Computed values

With HSE12s, we obtain for Au$_2$Ca$_2$PSb (11$\bar{2}$0) (P3m1, No. 156) (4.4 Å film) (remark: doubtful: this k-mesh is coarse for a metal) an electron affinity of 2.86 eV. Calculations on kesterite SnZnCu$_2$Se$_4$ (I$\bar{4}$, No. 82) with r2SCAN meta-GGA yield a lattice constant a of 5.703 Å and a lattice constant c of 11.37 Å. When it is measured, a = 5.68 Å (kesterite). With HSE06 hybrid DFT, we obtain for Mg-site Zn (Zn$_{\mathrm{Mg}}$) in GaCu$_2$Y$_3$Mg$_3$ (P$\bar{6}$2m, No. 189) (1 in 9) a density of states within about 0.4 eV of the Fermi level of 0.530 states/eV per atom. Calculations on the (010) surface of W2GeSi3 (Immm) (7.9 Å film) with DFT-LDA (remark: doubtful: it includes the strain energy of another functional's geometry) yield a surface energy of 2.50 J/m2. Calculations on Sb-site Bi (Bi$_{\mathrm{Sb}}$) in GaHf$_6$Sb$_2$ (P$\bar{6}$2m, No. 189) (1 in 6) with r2SCAN meta-GGA yield a density of states within about 0.4 eV of the Fermi level of 0.351 states/eV per atom. Calculations on LaRbSe$_2$ (R$\bar{3}$m, No. 166) with r2SCAN meta-GGA yield a calculated band gap of 2.66 eV. With r²SCAN+rVV10, we obtain for Mg-site Na (Na$_{\mathrm{Mg}}$) in rocksaline MoMgN$_2$ (1 in 8) (remark: doubtful: it includes the strain energy of another functional's geometry) a substitution energy of 2.06 eV. Calculations on Al$_2$Zn$_2$FeMn$_3$ (Fmmm, No. 69) with DFT (PBEsol) yield a net magnetic moment of 1.20 μB/atom. With PET-MAD-S 1.6 (machine-learned potential), we obtain for BaIr2Sn2 (I4/mmm) a bulk modulus of 74 GPa. Calculations on Ba-site K (K$_{\mathrm{Ba}}$) in Zn$_3$AgAu$_4$Ba$_2$ (C222, No. 21) (1 in 6) with PET-OMat-S (machine-learned potential) yield a substitution energy of 1.24 eV. Calculations on a freestanding sheet of MnMg$_2$Cl$_6$ (C2/m, No. 12) (1 layer) with r2SCAN meta-GGA yield a hole mass (harmonic mean over directions) of 1.591 m_e and a largest spin moment on one atom of 4.564 μB. Calculations on Ge-site Co (Co$_{\mathrm{Ge}}$) in alpha-GeTe (R3m, No. 160) (1 in 16) with DFT (PBEsol) (remark: doubtful) yield a substitution energy of 1.31 eV. Calculations on a neutral Mo vacancy (site 3 of 3) in a sheet of NbMo3S8 (36-atom cell) with DFT (PBEsol) yield a work function of 5.86 eV. Calculations on BiPbCsCl$_6$ (11$\bar{2}$0) (P312, No. 149) (14.6 Å film) with DFT (PBEsol) yield a surface energy of 0.15 J/m2. Calculations on Gd-site Zr (Zr$_{\mathrm{Gd}}$) in cubic Laves phase Ir$_2$Gd (1 in 8) with HSE06 hybrid DFT yield a substitution energy of 0.26 eV. Calculations on GaAl$_5$Se$_6$ (Cm, No. 8) with r²SCAN+D3(BJ) yield a volume of 24.9 Å³/atom. With r2SCAN meta-GGA, we obtain for Ga$_3$AlZn$_2$Se$_8$ (R$\bar{3}$m, No. 166) a formation energy of -0.71 eV/atom. With MS-PBEl, we obtain for PtCo$_2$Ir (1 0 0) (P4/nmm, No. 129) (7.4 Å film) a net magnetic moment of 1.14 μB/atom. With OFR2, we obtain for AgAu$_5$ (Amm2, No. 38) a density of states within about 0.4 eV of the Fermi level of 0.305 states/eV per atom. Calculations on AlCo$_2$Mo (1 1 0) (P4/mmm, No. 123) (3.8 Å film) with r2SCAN meta-GGA yield a density of states within about 0.2 eV of the Fermi level of 1.142 states/eV per atom. Calculations on VW2Si6 (C222) with PET-OMAD-S (machine-learned potential) (remark: without LO-TO splitting) yield a highest zone-center phonon frequency of 433 cm-1. With HSE12s, we obtain for AlCu$_3$Nb$_2$ (10$\bar{1}$0) (P6$_3$/mmc, No. 194) (12.8 Å film) a calculated band gap of 0.00 eV. Calculations on a neutral C vacancy (site 1 of 3) in Nb2Ti3C5 (R-3m) (40-atom cell) with HSE12s yield a density of states within about 0.4 eV of the Fermi level of 0.236 states/eV per atom. With r²SCAN+rVV10, we obtain for CrV$_5$ (1 0 0) (Cmmm, No. 65) (10.4 Å film) a calculated band gap of 0.00 eV. With r2SCAN meta-GGA, we obtain for N-site S (S$_{\mathrm{N}}$) (4-fold site) in TaBa$_5$N$_4$F$_2$ (Cm, No. 8) (1 in 12) (remark: doubtful) a substitution energy of -0.55 eV. Calculations on Pt$_3$VTe$_8$ (P$\bar{3}$m1, No. 164) with vdW-DF-cx yield a density of states within about 0.4 eV of the Fermi level of 0.544 states/eV per atom, a spin polarisation near the Fermi level of 38.91 % and a largest spin moment on one atom of 1.874 μB. With SCAN+rVV10, we obtain for N-site As (As$_{\mathrm{N}}$) in InHf$_2$N (R$\bar{3}$m, No. 166) (1 in 7) a density of states within about 0.4 eV of the Fermi level of 0.379 states/eV per atom. Calculations on the (010) surface of MgPb3S3Se (Cm) (10.2 Å film) with HSE06 hybrid DFT yield a mean distance to the nearest neighbour of 2.631 Å, a distance between the film's outermost nuclei of 8.414 Å and a shortest distance between two atoms of 2.401 Å. Calculations on a neutral Al monovacancy (v$_{\mathrm{Al}}$) (13-fold site) in Al$_3$Ni$_2$V (P4/mmm, No. 123) (24-atom cell) with r2SCAN meta-GGA yield a mean outward shift of the defect site's first shell of neighbours of -0.032 Å and a largest shift of a host atom of 0.069 Å. Calculations on AgCuCo$_6$ (Pmm2, No. 25) with DFT-LDA (remark: doubtful: it includes the strain energy of another functional's geometry) yield an energy of mixing from Co3Ag and Co3Cu in the Pmmn structure of 11.69 meV/atom. Calculations on Rh-site Ag (Ag$_{\mathrm{Rh}}$) in ZnRh$_2$Ba (R$\bar{3}$m, No. 166) (25% Ag) with DFT-LDA yield a density of states within about 0.4 eV of the Fermi level of 0.622 states/eV per atom. With r2SCAN meta-GGA, we obtain for a neutral Pd monovacancy (v$_{\mathrm{Pd}}$) (site 2 of 5) in Pd$_{14}$CrV (P4/mmm, No. 123) (32-atom cell) a density of states within about 0.4 eV of the Fermi level of 1.192 states/eV per atom, a spin polarisation near the Fermi level of 32.15 % and a largest spin moment on one atom of 3.351 μB.